DFT results

According to HSE06+D3, BiGeTe3 (R-3) has a magnetization M of 0.0 μB per atom.
According to r2SCAN, Ba7SrAl16O32 (P1) has a shear modulus G of 40 GPa and a modulus of elasticity of 106 GPa.
According to r2SCAN, Er2Ni12Ge7 (P-6) has a volume per atom of 13 Å3/atom.
At the r2SCAN+rVV10 level, ordered MgTe0.25Se0.75 (P-43m) shows a formation enthalpy of -1.3 eV atom⁻¹.